Crystal, Space group, Case, Theory, Ionization potential [eV]
Ba2NF(0001) surface, "R-3m, rhombohedral", "a half layer of F termination above Ba, from the bulk band edges", r²SCAN, 2.91
La2ZnTiO6, P21/c, "(001) surface, ending in half a plane of La2O2 over 2 O, ZnTi, 2 O and La2O2, from the bulk band edges", HSE06, 6.00
sodium yttrium bromide(10-1) surface, "P21/c, monoclinic", "Br termination above Br, from the bulk band edges", HSE06, 8.07
FeNF2, C2/m, "(100) surface, ending in 2 F over 2 Fe, from the bulk band edges", r²SCAN+U+rVV10, 6.37